DFT results

Q: What does r²SCAN+rVV10 give for CoTaTe5 (Cmcm)?
A: The average Bader volume of Co is 12.0 Å3, the average Bader volume of Ta is 14.8 Å3 and the average Bader volume of Te is 31.0 Å3.

Task: estimate the r²SCAN+U+rVV10 result for Cr3I7Te (P3m1, no. 156).
Answer: hull distance 14 meV per atom, density 5.42 g/cm³ and formation energy per atom including spin-orbit coupling -0.509 eV/atom